Calculated properties

At the PBEsol ΔSCF on r2SCAN+rVV10 geometries level, fluorinated alpha-Al2O3(0001) with 15.3 × 10¹⁴ bridging F atoms/cm² (remark: its lab check passed, but had no case like this; its calibration, in a metal, may not carry over) shows a core-level Al 2p3/2 binding energy (interior line, about 3 Å deep, from the vacuum level, calibrated to one measured line) of 81.02 eV.

According to r2SCAN ΔSCF on r2SCAN+rVV10 geometries, a surface Al atom (bonded to 6 Ni and 3 Al, and to F of the adsorbate; 0.1 Å above the adsorbate-free surface's top heavy atom) beside reacted CF2 (split into CF (on Al and Ni) and F (on Al)) on bare NiAl(110) (coverage 1.08 per nm²) (remark: its lab check passed, but had no case like this; its calibration, in a metal, may not carry over; other products may be lower) has a core-level Al 2p3/2 binding energy (from the Fermi level, calibrated to one measured line) of 72.90 eV.

According to r2SCAN ΔSCF on r2SCAN+rVV10 geometries, an Al atom (in C2H6Al; bonded to 2 C, and to 2 Ru of the surface) of reacted AlHMe2 (split into C2H6Al (on Ru) and H (on Ru)) on bare RuAl(110) (coverage 1.00 per nm²) (remark: its lab check passed, but had no case like this; its calibration, in a metal, may not carry over; other products may be lower) has a core-level Al 2p3/2 binding energy (from the Fermi level, calibrated to one measured line) of 72.63 eV.